zinc-blende BN, carbon atom occupying a boron lattice site, minimum-energy configuration at every charge state by DFT-HSE06 (remark: not checked against measurements) => ΔE^f (q = -1, E_F = E_v, hydrostatic, ΔV/V_0 = -1.5%) 130 meV, ΔE^f (q = -1, E_F = E_v, hydrostatic, ΔV/V_0 = +1.5%) -133 meV, formation energy shift for q = -1 at E_F = E_V under -2% in-plane biaxial strain on (001), energetically preferred orientation 32 meV, formation energy shift for q = -1 at E_F = E_V under +2% in-plane biaxial strain on (001), energetically preferred orientation -530 meV, formation enthalpy change of the defect in charge state -1 with uniaxial loading along [110] to -1% strain, preferred orientation, Fermi energy at the valence-band edge -87 meV, formation enthalpy change of the defect in charge state -1 with uniaxial loading along [110] to +1% strain, preferred orientation, Fermi energy at the valence-band edge -181 meV
bilayer of α-In2Se3-type In2S3 (fourfold side down) on α-In2Se3-type In2S3 (fourfold side up) sliding from AcBbA BaAcB to AcBbA CbBaC stacking, stacking listed bottom to top, anions in uppercase by optB86b-vdW (remark: not checked against measurements; a layer's own planes slip at some shifts, so it may keep its form only by symmetry) => lattice constant a (taken from the isolated layer and kept fixed) 3.882 Å
monoclinic ZrO2 (P21/c), Pt on Zr's site, charge 0, atom: O with 1 Pt at 1.98 Å and 2 Zr at 2.08 to 2.12 Å, 2.0 Å from the defect by r²SCAN ΔSCF (remark: such values missed their lab check) => O 1s XPS chemical shift vs. the equivalent site in the defect-free crystal 0.62 eV, ΔE_B(O 1s) relative to the perfect-crystal O site average 0.40 eV, initial-state contribution to the O 1s core-level shift relative to the same site in the perfect crystal 0.90 eV, final-state relaxation contribution to the O 1s BE shift from the perfect-lattice value at the same site -0.28 eV
bare Mo(110), reaction InMe3 → InMe2* + Me* (InMe3 = trimethylindium) at a full inhibitor layer of butanethiol (bound by BuSH → C4H9S* + ½ H2; 5.9 per nm²), less one molecule per cell,, 1.54 nm² cell, gas at 10 Pa by transition-state theory on optB88-vdW//r²SCAN+rVV10 (remark: not checked against measurements; from a constrained structure, not a true saddle; other bonds change too; the inhibitors move aside, over an unknown barrier; the top may be a constrained point on the way into the layer; with estimated vibrations) => log₁₀ of the net reaction rate per surface site (s⁻¹) at 150 °C, side reactions ignored -3.8, log₁₀ of the net reaction rate per surface site (s⁻¹) at 250 °C, side reactions ignored -3.3, log₁₀ of the net reaction rate per surface site (s⁻¹) at 350 °C, side reactions ignored -3.8
Mg₃Ru₂ (P4₁32, no. 213), r2SCAN lattice parameters and atomic positions by LAK + Boltzmann transport with a constant mean free path (remark: the same calculation in r2SCAN missed its lab check; the mean Hall coefficient's sign depends on the scattering that is assumed) => ordinary low-field Hall coefficient R_H at 295 K (negative for electrons) 1.91 ×10⁻¹⁰ m³/C
In-Ga-Zn oxide (amorphous, 1:1:2 metal atomic ratio), In atom (neighbours O at 2.05, 2.09, 2.14 and 2.21 Å; nearest metal In at 3.06 Å; 2.27 Å from the defect) at an O vacancy (charge +1; the missing O was bonded to 2 In and 2 Zn; nearest metals Zn at 2.0 Å, In at 2.1 Å, In at 2.3 Å, Zn at 2.5 Å and In at 3.2 Å) by DFT-r2SCAN (remark: a learned potential made the glass; this form is never the stable one in HSE06) => integrated s spin density within the atom's PAW sphere 0.023 electrons, p component of the local spin magnetization in the PAW sphere 0.010 electrons, atomic d spin population ρ_d within the PAW radius 0.004 electrons
(3NH₂ + NH₃)/AlN(0001) with one adsorbate on each top-layer Al, Cl atom (bonded to B; accepting 2 H bonds from N; one of 3 alike) of intact adsorbed BCl3, surface coverage 1.00 nm⁻² by HSE06 ΔSCF on r²SCAN+rVV10 geometries (remark: its lab check passed, but had no case like this; the slab has an unscreened polarization field; the slab's own field lowers the top's lines by roughly 0.55 eV against the substrate's) => Cl 2p3/2 core-level binding energy (CLBE, from the surface's pre-adsorption vacuum level, aligned to one measured peak) 202.98 eV
reactant complex of the gas-phase oxidative addition Ir(C2H4)Cp + HI → IrH(C2H4)CpI, calculated as a singlet by ωB97M-V//ωB97X-D3(BJ) (remark: not checked against measurements) => 298 K enthalpy referenced to the isolated reactants -78.8 kJ/mol
reaction Al(C2H5)3* → Al(C2H5)2* + C2H5* on Al/Ni-terminated NiAl(110) precovered with 2.1 CH2CHCH2 per nm², supercell area of 0.94 nm² by r²SCAN+rVV10//rev-vdW-DF2 (remark: the same calculation in rev-vdW-DF2 missed its lab check on clean surfaces' barriers; only an estimate, as no saddle converged) => forward activation barrier from the adsorbed reactant 0.21 eV, E_a,app (from the gas-phase reactant) -0.97 eV, transition-state energy relative to that on the clean surface, both referenced to the gas phase 0.21 eV
InGaZnO₄ (P2/m, no. 10), selenium atom occupying an oxygen lattice site, Ga and Zn ordered in rows, charge +3, spin 1/2, on the O site with 1 Ga and 3 In at a mean 2.15 Å, about C1 symmetry, nucleus: Zn with 4 O at 1.94 to 2.15 Å, 2.92 Å from the atom with the most spin by PBEsol on HSE06 geometries (remark: this charge is never the stable one; the isotropic part lacks core polarization) => a_iso(⁶⁷Zn) -3.90 MHz, ⁶⁷Zn dipolar hyperfine coupling T (A∥ = a_iso + 2T) 0.44 MHz
gas-phase dissociative ionization e⁻ + Ru(CO)3(NCMe) → Ru(CO)2(NCMe) + CO⁺ + 2 e⁻, NCMe: acetonitrile by ωB97M-V//ωB97X-D3(BJ) (remark: not checked against measurements) => thermodynamic threshold (T = 0 K) 15.75 eV
(2×2)-O/Ru(0001) with 1/4 ML of O at hcp sites, reaction H2 → H* + H* (on the surface's metal atoms), in-plane cell area 1.01 nm², pressure of the gas 10 Pa by transition-state theory on optB88-vdW//r²SCAN+rVV10 (remark: r2SCAN+rVV10 missed its lab check on barriers; assumes that the H is carried off) => log₁₀ of the net reaction rate per surface site (s⁻¹) at 150 °C, side reactions ignored 5.2, log₁₀ of the net reaction rate per surface site (s⁻¹) at 250 °C, side reactions ignored 5.2, log₁₀ of the net reaction rate per surface site (s⁻¹) at 350 °C, side reactions ignored 5.1, log₁₀ of the net reaction rate per surface site (s⁻¹) at 450 °C, side reactions ignored 4.9
In-Ga-Zn oxide (amorphous, 3:1:2 metal atomic ratio), Zn atom (bonded to 4 O; 3.66 Å from the defect) at an O vacancy (charge +2; the missing O was bonded to 3 In and 1 Zn; nearest metals Zn at 1.9 Å, In at 1.9 Å, In at 2.6 Å, In at 2.9 Å and In at 3.0 Å) by LAK on r²SCAN geometries (remark: such values missed their lab check; a learned potential made the glass) => zinc-67 quadrupolar coupling C_Q -26.3 MHz
wurtzite Al₀.₆₇Sc₀.₃₃N containing 16.7 at.% lanthanum relative to total cations, (0001) film, ε_xx = ε_yy = -2%, single SQS cell (Al₂₄Sc₁₆La₈N₄₈), single ferroelectric domain by DFT-PBEsol (remark: not checked against measurements) => stiffness tensor element c11 191 GPa, stiffness tensor element c12 134 GPa, stiffness tensor element c13 113 GPa, stiffness tensor element c33 194 GPa, stiffness tensor element c44 46 GPa
Sr₂TiO₄:Ba (Ruddlesden-Popper structure, 2 Ba in place of Sr per 4 f.u.), lowest arrangement found, stress-free, space group Pmma, the ideal Ruddlesden-Popper cell's axes a ≤ b by DFT-PBEsol (remark: the same calculation in r2SCAN+rVV10 missed its lab check) => soft-mode frequency along the a axis 76 1/cm, soft phonon frequency for polarization along b 76 1/cm, soft-mode frequency along the c axis 203 1/cm, ratio of the soft-mode dielectric strength to the ionic permittivity along a 0.15, fractional soft-mode contribution to ε_ion along b 0.15, c-axis soft-mode contribution normalized to the c-axis ionic dielectric constant 0.38
gas-phase reaction SnMe(NMe2)3 + H2O → Sn(NMe2)3(OH) + CH4 by CCSD(T)//PBE0-D3(BJ) (remark: not checked against measurements) => ΔrH(298 K) -42.4 kJ/mol
In-Ga-Zn oxide (amorphous, 2:1:2 metal atomic ratio), O atom (bonded to 2 In and 2 Zn at 1.94 to 2.26 Å) (the higher in coupling of 2 such), non-defective cell, melt-quench realization 1 by r²SCAN with semicore states (remark: such values missed their lab check; a learned potential made the glass) => nuclear quadrupole coupling constant C_Q of ¹⁷O 2.03 MHz
MoO(NH₂)(OH)* dissociation to MoO(NH)(OH)* and H* on the Mo/N termination of β-Mo₂N(001) by RPBE//rev-vdW-DF2 (remark: this method puts whole depositions too far uphill) => Δ_rE for separately adsorbed species 0.11 eV
HCN_ads on tungsten (110) by detailed balance with unit sticking on r²SCAN+rVV10//rev-vdW-DF2 (remark: the same calculation in rev-vdW-DF2 missed its lab check on binding energies) => log10 of the rate constant for desorption in s⁻¹ at 200 °C -25.6, log10 of the rate constant for desorption in s⁻¹ at 300 °C -18.1, log10 of the rate constant for desorption in s⁻¹ at 400 °C -12.9
gaseous TiCl3(StBu), name: (tert-butanethiolato)trichlorotitanium by ωB97M-V//ωB97X-D3(BJ) (remark: not checked against measurements) => vertical IP 9.40 eV, EA (vertical) 2.40 eV, EA_ad 2.89 eV, vertical detachment energy of the anion 3.22 eV
gas-phase dissociation RhCp(PMe3)⁻ → Rh(PMe3) + Cp⁻ by ωB97M-V//ωB97X-D3(BJ) (remark: not checked against measurements) => E_diss at 0 K 1.82 eV
β-Ga₂O₃ (C2/m, no. 12), gallium monovacancy, Ga site surrounded by 4 O atoms averaging 1.84 Å away, m_tot(q = +2) = 3 μB, m_tot(q = +1) = 2 μB by DFT-HSE06 (remark: the same atoms are lower as another defect; the spin is unsure; the host also self-traps holes; such energies were too low in their lab check) => E_opt (vertical), hole photoionization to the valence band from charge +2 1.88 eV
the reaction CH3N(CH2)CH3* → CH3N(CH)CH3* + H* on Cu(111) by optB88-vdW//rev-vdW-DF2 (remark: the same calculation in rev-vdW-DF2 missed its lab check) => forward activation barrier from the adsorbed reactant 1.16 eV
Ag (Fm-3m, no. 225), free-standing 4.03 nm thick (111) film, 17-layer slab at 300 K, current in the [10-1] direction, from site projections within atomic spheres by DFT-r2SCAN => percentage of ballistic conductance due to states more than 75% localized within 5 Å of the surface 0.0 %
SiClCH₃* on Si-terminated t-MoSi₂(112) by rev-vdW-DF2 => shortest bond from adsorbate Si to surface Si 2.28 Å, shortest Si–Mo bond length between adsorbate and surface 2.58 Å, carbon–hydrogen bond length in the adsorbate 1.10 Å, carbon–silicon bond length in the adsorbate 1.88 Å, silicon–chlorine bond length in the adsorbate 2.12 Å
ZrN (Fm-3m, no. 225), free-standing 1.72 nm thick (111) film, 13 atomic layers thick, Zr-terminated top and bottom, current in the [10-1] direction at 300 K by PBEsol on rescaled r²SCAN geometries (remark: not checked against measurements; functionals differ widely on its moments; another spin state competes) => ballistic-limit G/W 17.6 G₀/nm, conductance per unit cross-section in the ballistic limit 0.797 ×10¹⁵ S/m², ballistic conductance per area normalized to the bulk value 0.696, σ/σ_bulk in the constant relaxation time approximation with τ = τ_bulk 0.306, ratio of majority-spin to total ballistic conductance 50 %
slab model of the antipolar orthorhombic Pbca HfO₂ (010) surface (free-standing, 6 cation layers), top and bottom surfaces each with 5 H₂O added per 50 Å², Miller indices of the 10.0 × 5.2 × 5.0 Å cell by r²SCAN+rVV10 (remark: not checked against measurements; some molecules are loosely bound and turn easily; sensitive to the arrangement of H; the k-mesh can miss a band edge) => ionisation potential averaged over the two faces 5.97 eV, χ (mean of both faces) 1.00 eV, computed E_g (counting any surface states) 5.0 eV
amorphous SiO2 with 4.1 OH per nm², carrying the product of O-H* + RuCpEt(CO)2 → O-Ru(C5H5)(CO)2* + C2H6, reaction Ru(C5H5)(CO)2* + H2 → RuH(CO)2* + CpH, surface cell area 1.45 nm² by HSE06-D3(BJ)//r²SCAN+rVV10 (remark: not checked against measurements; one patch of a glass that a learned potential made; the precursor's own reaction is doubtful; the slab has a lower form) => activation energy E_a referenced to the adsorbed state 1.91 eV, apparent barrier (transition state vs. separated reactants) 1.80 eV, overall reaction energy, separated reactants to separated products 1.26 eV
ordered Mg₀.₅Zn₀.₅Ag (Fm-3m, no. 225), r2SCAN lattice parameters and atomic positions by DFT-r2SCAN => average Fermi velocity 14.4 ×10⁵ m/s
gaseous MgMe2, name: dimethylmagnesium by binary-encounter-Bethe (BEB) theory on Hartree-Fock orbitals with an ωB97M-V threshold (remark: not checked against measurements) => electron-impact TICS at 70 eV 9.50 Å², electron-impact TICS at 100 eV 8.92 Å², electron-impact TICS at 200 eV 6.72 Å², electron-impact TICS at 500 eV 3.79 Å², electron-impact TICS at 1000 eV 2.26 Å²
missing O atom near the interface of amorphous Al₂O₃ with amorphous SiO₂, layer: amorphous Al₂O₃, distance from interface 1: 4.4 Å, bonded atoms: 3 Al by TASK (remark: one site in one model; the same calculation in HSE06 missed its lab check) => U_eff = E(q+1) + E(q−1) − 2E(q) at q = -1 -0.34 eV
cell of 8 TiO₂ units in the α-PbO₂ structure with 1 Ti exchanged for Al and 1 O for F, lowest-energy configuration found, zero stress by DFT (LDA) (remark: the same calculation in r2SCAN+rVV10 missed its lab check; these methods wrongly put other TiO2 phases below rutile; the α-PbO2-type cell's phonons weren't tested) => ΔE_tot w.r.t. the rutile-type phase -14.3 meV per formula unit